Computed values

[HSE06 on r²SCAN geometries] rearranged form of amorphous Si3N4 with NH2 and NH, then modified (added HF: 1.7 per nm²), recoil ejection of Si(NH2)2 from the surface, kick along the outward normal to the group Si(NH2)2 as a whole, which has 2 Si-N bonds to the surface and whose Si lies 1.98 Å below the highest atom, 1.16 nm² cell at 0 K (remark: not checked against measurements; a learned potential made the glass): ΔE for removal of neutral Si(NH2)2 to infinity (all atoms frozen) = 8.78 eV
[r²SCAN on r²SCAN+rVV10 geometries] adsorbate-free β-Ga2O3(010), surface O atom (bonded to H and 2 Ga; 0.1 Å below the adsorbate-free surface's top heavy atom) beside reacted HCOOH (split into CHO2 (on Ga) and H (on O)), coverage 0.73 × 10¹⁴ cm⁻² (remark: the surface is metastable, as it has a lower form; other products may be lower): net Bader charge of the oxygen atom in the ground state = -1.27 e, O Bader charge (core-hole state, incl. hole charge) = -0.86 e
[G0W0 from r²SCAN + r²SCAN relaxation energies] anosovite-type tantalum(V) nitride, Ta-site Ir (Ir_Ta), 8f site, 6-fold N coordination, ⟨d⟩ = 2.09 Å (remark: spin-orbit coupling matters here, and is left out; less sure for a partly filled d or f shell; a charge may not be stable; an unsure finite-size correction; not converged with the cell's size; not checked against measurements): (+5/+6) transition level above the valence band = 0.06 eV
[harmonic transition-state theory on RPBE//rev-vdW-DF2] reaction Ti(CH3)Cl3* → Ti(CH2)Cl3* + H* on Al-terminated γ-TiAl(110) precovered with 6.6 C2H5 per nm², slab area 1.37 × 10⁻¹⁴ cm² per cell (remark: the surface itself rearranges; the layer rearranges into a higher form than its reference, and a lower one may exist; may include a further rebuilding of the surface; may be too fast, as any rise to the separated fragments isn't counted): log10(sr) at 300 °C, with sr the reactive sticking coefficient without blocking by the layer = -38.1
[PBEsol on HSE06 geometries] amorphous InGa3Zn2O8 capped with amorphous Al2O3, N on O's site with added H (charge +4; spin moment 2 μB; 0.4 Å into the amorphous InGa3Zn2O8 from the interface; nearest its centre are O at 1.3 Å, Al at 1.9 Å and O at 1.9 Å) in a stack (remark: atoms' shifts narrowly missed their lab check; one small model of the interface; includes a wider rearrangement of the stack; an unsure alignment): defect-induced initial-state O 1s core-level shift for one atom 2.9 Å from the defect center = 1.11 eV, defect-induced initial-state O 1s core-level shift for one atom 3.1 Å from the defect center = 0.61 eV, defect-induced initial-state Zn 2p core-level shift for one atom 3.2 Å from the defect center = 0.77 eV, defect-induced initial-state O 1s core-level shift for one atom 3.3 Å from the defect center = 0.70 eV, defect-induced initial-state O 1s core-level shift for one atom 3.6 Å from the defect center = 0.67 eV, defect-induced initial-state Ga 2p core-level shift for one atom 3.6 Å from the defect center = 0.34 eV
[RPBE//rev-vdW-DF2] SiH3SiH2SiH2 adsorbed on a silicon-terminated TaSi2(10-12) slab precovered with 9.2 chlorine atoms per nm², slab area 1.53 × 10⁻¹⁴ cm² per cell (remark: the same calculation in rev-vdW-DF2 missed its lab check on clean surfaces; the surface itself rearranges; the layer rearranges into a higher form than its reference, and a lower one may exist; an adsorbed state may be short-lived; the layer has a lower arrangement that the search missed; may include a further rebuilding of the surface; the layer is metastable): ΔE_ads relative to the clean surface (positive = weaker adsorption) = 2.70 eV
[DD-r²SCAN] wurtzite ZnO in P63mc, Ag on Zn's site next to Na on Zn's site, in its lowest form at each charge (remark: not checked against measurements): relaxation volume in charge state 0 = 11.7 Å3, slope of the defect formation energy versus biaxial strain in the (001) plane (tensile positive) for charge state 0 = -151 meV/%, minimum ∂E_form/∂ε over orientations, uniaxial tension along [100] with lateral relaxation, charge state 0 = -52 meV/%, maximum ∂E_form/∂ε over orientations, uniaxial tension along [100] with lateral relaxation, charge state 0 = -20 meV/%
[RPBE] GB diffusion of C in fcc Cu, Σ9 (221)[1-10] symmetric tilt boundary (remark: the same calculation in r2SCAN missed its lab check): C_i migration barrier, [1-10] direction = 0.28 eV, C_i migration barrier, [11-4] direction = 0.98 eV
[DFT-HSE06] SiO2 on Si(111) (model 2), O atom (bonded to 2 Si at 1.61 to 1.66 Å with an angle of 140°; 3.8 Å from the defect's centre; at the interface) at a Si dangling bond (backed by three Si, a centre of the Pb family) (charge 0; spin moment 1 μB; 1.6 Å into the Si from the interface) in a stack (remark: one small model of the interface): IAO-derived net atomic charge q(O) in the ground state = -0.90 e
[PBEsol on HSE06 geometries] Si2N2O in Cmc21, N on O's site next to N on O's site, charge -1, spin 1/2, about Cs symmetry, nucleus: Si with 1 O at 1.62 Å and 3 N at 1.72 to 1.73 Å, 3.14 Å from the atom with the most spin, mean of 2 alike (remark: this charge is never the stable one): net unpaired spin inside the atomic Voronoi polyhedron = 0.000 electrons
[DFT-HSE06] monoclinic ZrO2 in P21/c, Tc on Zr's site, charge +2, spin 1/2, about C1 symmetry, nucleus: O with 1 Tc at 1.99 Å and 3 Zr at 2.24 to 2.44 Å, 1.99 Å from the atom with the most spin: principal component of A(¹⁷O) with the smallest absolute value = 4.82 MHz, ¹⁷O HFC principal value Aii (second largest in magnitude) = 10.1 MHz, ¹⁷O principal hyperfine coupling constant (largest in magnitude) = -22.2 MHz, core correction A1c to the ¹⁷O Fermi-contact hyperfine coupling = 4.61 MHz
[HSE06 + transition-state theory with a kT/h prefactor] unsaturated bond on a Si atom bonded to three other Si atoms, close to the interface of HfSiO4 on Si(001), 0.6 Å into the Si from interface 1, the upper (001) face of Si against HfSiO4, total charge 0, reaction: Si-H + HF → Si-F + H2 (remark: one path at one site in one model; not checked against measurements): log10 kf (kf in s⁻¹, ZPE-corrected) at 125 °C = -3.9, log10 kf (kf in s⁻¹, ZPE-corrected) at 400 °C = 3.2, log10(k_reverse [s⁻¹]) at 125 °C, incl. ZPE = -8.5, log10(k_reverse [s⁻¹]) at 400 °C, incl. ZPE = 0.4
[CCSD(T)//ωB97X-D3(BJ)] gas-phase dissociation YH(NMe2)2 → Y(NMe2)2 + H (remark: not checked against measurements): bond dissociation energy at 0 K = 3.04 eV
[vdW-DF2] SiMe3Cl adsorbed on TiN(111), with a full layer of F in the places of the next N, coverage 1.08 per nm², reacted: split into SiC3H9F (with F from the surface, unbound) and Cl (on Ti), 1 Si-Cl bond opened (remark: not checked against measurements; an idealized termination; other products may be lower): adsorption energy of the reacted state relative to the gas-phase molecule (negative if exothermic) = -0.81 eV
[binary-encounter-Bethe (BEB) theory on G0W0 levels//ωB97X-D3(BJ)] gaseous TiEt, name: ethyltitanium (remark: not checked against measurements): maximum total electron ionization cross section σ_max = 12.3 Å², electron energy at the peak of the ionisation cross section = 64 eV
[DFT-HSE06] hafnium orthosilicate in No. 141, Al-Al pair (Al_Si–Al_Si), charge -1, spin 1/2, about Cs symmetry, nucleus: Al with 4 O at 1.72 to 1.73 Å, part of the defect, 3.29 Å from the atom with the most spin (remark: this charge is never the stable one): ²⁷Al CQ = -9.71 MHz, ηQ = 0.12, net unpaired spin inside the atomic Voronoi polyhedron = -0.001 electrons, integrated p spin density inside the atomic PAW sphere = -0.001 electrons